Calculated properties

Calculations on FeIr$_7$ in Fm-3m with r2SCAN (remark: not the ground state) yield a mean density of states in a window of roughly ±0.2 eV centred on E$_F$ of 0.764 states/eV per atom, a degree of spin polarisation around E$_F$ of 2.36 % and a largest local magnetic moment (spin contribution) of 3.494 μB.
With LDA, we obtain for CdZn$_2$WAs$_4$ in I-42m a mean density of states in a window of roughly ±0.2 eV centred on E$_F$ of 0.221 states/eV per atom.
Calculations on Sc3GaO in Pmmm with PBEsol yield a mean density of states in a window of roughly ±0.2 eV centred on E$_F$ of 0.541 states/eV per atom, a G$_{VRH}$ of 42.25 GPa, a VRH Young's modulus of 111.0 GPa, a direction-averaged ω$_p$ of 3.358 eV, a mean ρ$_0$ × λ over crystal directions of 16.59 10⁻¹⁶ Ω m² and an energy difference ΔE with respect to the Pm-3m phase of 100.4 meV per atom.
Calculations on La$_2$ZnSi in Fm-3m (same cell size and shape as La$_2$AgSi) with HSE06 yield a mean density of states in a window of roughly ±0.2 eV centred on E$_F$ of 0.487 states/eV per atom and an avg. Fermi velocity v$_F$ of 5.219 10⁵ m/s.